formula, space group, case, theory, remark, result
amorphous SrTiO3, -, "reaction Ti-O + H2O → Ti-OH + H-O of one molecule with one Ti-O bond, at one 1.83 Å bond picked as typical, with the attacked Ti bonded to 5 O, and the leaving O to 2 Ti and 2 Sr at angles of 90°, 94° and 129° to the bond, at the transition state", r2SCAN+rVV10, a learned potential made the glass; other bonds change too; the attacked bond doesn't fully break, Bader charge on Ti at the site of attack 2.22 e; Bader charge of the leaving oxygen -1.29 e; QTAIM charge of the molecule's O atom -1.35 e; partial charge (Bader) on the transferred H 0.61 e
Rh2Si, Pnma, -, LAK, not checked against measurements, Sharvin conductance per unit area through the (001) plane 0.585 ×10¹⁵ S/m²; Sharvin conductance per unit area through the (100) plane 0.489 ×10¹⁵ S/m²; Sharvin conductance per unit area through the (010) plane 0.481 ×10¹⁵ S/m²; Sharvin conductance per unit area through the (110) plane 0.485 ×10¹⁵ S/m²; Sharvin conductance per unit area through the (101) plane 0.536 ×10¹⁵ S/m²; Sharvin conductance per unit area through the (011) plane 0.523 ×10¹⁵ S/m²